{"formula": "a-SiCN:H with 39 at.% H (modeled as Si36N22C28H54)", "case": "reaction Si-C + H2O → Si-OH + H-C of one molecule with one Si-C bond, at one 1.89 Å bond picked for a low product, with the attacked Si bonded to 1 H, 1 N and 2 C, and the leaving C to 1 H and 3 Si at angles of 90°, 110° and 146° to the bond, in the product", "xc": "r2SCAN+rVV10", "remark": "the glass is a bond-switching model", "distance from the attacked Si to the leaving C [Å]": 3.71, "distance from the attacked Si to the molecule's O [Å]": 1.67, "distance from the molecule's O to the transferred H [Å]": 3.51, "distance from the leaving C to the transferred H [Å]": 1.10}
{"formula": "porous organosilica glass (SiCOH) with Me/Si = 2/3 (simulation cell: Si27C18O45H54)", "case": "reaction Si-CH3 + HCl → Si-Cl + CH4 of one molecule with one Si-CH3 bond, unreacted molecule next to one representative bond, d(Si–C) = 1.83 Å, attacked Si bound to 3 O + 1 C, leaving C to 3 H + 1 Si, angles to the bond at C = 110°, 110°, 112°", "xc": "r2SCAN+rVV10", "remark": "the glass is a bond-switching model", "distance from the attacked Si to the leaving C [Å]": 1.83, "distance from the attacked Si to the molecule's Cl [Å]": 4.80, "distance from the molecule's Cl to the transferred H [Å]": 1.30, "distance from the leaving C to the transferred H [Å]": 3.70}
{"formula": "hydrogenated amorphous silicon carbide (SiC:H) with 42% H (modelled as Si40C44H60)", "case": "reaction Si-C + H2 → Si-H + H-C of one molecule with one Si-C bond, at one 1.88 Å bond picked as typical, with the attacked Si bonded to 4 C, and the leaving C to 2 H and 2 Si at angles of 107°, 108° and 111° to the bond, in the product", "xc": "r2SCAN+rVV10", "remark": "the glass is a bond-switching model", "distance from the attacked Si to the leaving C [Å]": 3.10, "distance from the attacked Si to the molecule's attacking H [Å]": 1.47, "distance from the molecule's attacking H to the transferred H [Å]": 2.14, "distance from the leaving C to the transferred H [Å]": 1.08}